Simulation summary

Formula & Space group & System & Functional & Remark & Result \\
\hline
CaPtGa$_{2}$ & - & (010) surface slab, slab thickness of about 10 Å & GGA-PBEsol & - & D(E) averaged from about 0.2 eV below to about 0.2 eV above E$_{F}$ 0.474 states/eV per atom \\
(001)-oriented Pd$_{6}$NiIn$_{5}$ surface & Immm, orthorhombic & 19.4 Å thick & r2SCAN+rVV10 & - & D(E) averaged from about 0.2 eV below to about 0.2 eV above E$_{F}$ 0.452 states/eV per atom \\
(010)-oriented Ag$_{5}$BiTe$_{6}$ surface & C2/m, monoclinic & 18.6 Å thick & HSE06 hybrid DFT & - & D(E) averaged from about 0.2 eV below to about 0.2 eV above E$_{F}$ 0.482 states/eV per atom \\
(110)-oriented MoIr$_{2}$Al surface & P4/mmm, tetragonal & 8.0 Å thick & r2SCAN meta-GGA & - & D(E) averaged from about 0.2 eV below to about 0.2 eV above E$_{F}$ 0.687 states/eV per atom \\
ordered Ba$_{0.5}$Sr$_{1.5}$Zn & P4mm, tetragonal & - & HISS & - & D(E) averaged from about 0.2 eV below to about 0.2 eV above E$_{F}$ 0.725 states/eV per atom \\
TiGe & Cmcm & (001) surface, 9.2 Å film & GGA-PBEsol & - & D(E) averaged from about 0.2 eV below to about 0.2 eV above E$_{F}$ 0.504 states/eV per atom \\
(100)-oriented WMo$_{8}$ surface & I4/mmm, tetragonal & 9.4 Å thick & GGA-PBEsol & - & D(E) averaged from about 0.2 eV below to about 0.2 eV above E$_{F}$ 1.000 states/eV per atom \\
ZrTa4C5 & I4/mmm & (001) surface, 11.2 Å film & HSE06 hybrid DFT & - & D(E) averaged from about 0.2 eV below to about 0.2 eV above E$_{F}$ 0.406 states/eV per atom \\
(110)-oriented La$_{4}$CuZn surface & P4/mmm, tetragonal & 5.2 Å thick & HSE06 hybrid DFT & - & D(E) averaged from about 0.2 eV below to about 0.2 eV above E$_{F}$ 0.885 states/eV per atom \\
ZrAg2In & P4mm & - & DFT-LDA & - & D(E) averaged from about 0.2 eV below to about 0.2 eV above E$_{F}$ 0.626 states/eV per atom; average Fermi velocity 4.672 10⁵ m/s \\
(110)-oriented Hf$_{2}$VPt surface & P4/mmm, tetragonal & 6.9 Å thick & GGA-PBEsol & doubtful & D(E) averaged from about 0.2 eV below to about 0.2 eV above E$_{F}$ 1.236 states/eV per atom; spin polarization ratio near the Fermi energy 2.36 %; maximum local spin moment 1.750 Bohr magnetons \\
(110)-oriented ordered TiIn$_{0.5}$Al$_{0.5}$ surface & P4/mmm, tetragonal & 4.1 Å thick & WC & - & D(E) averaged from about 0.2 eV below to about 0.2 eV above E$_{F}$ 2.217 states/eV per atom \\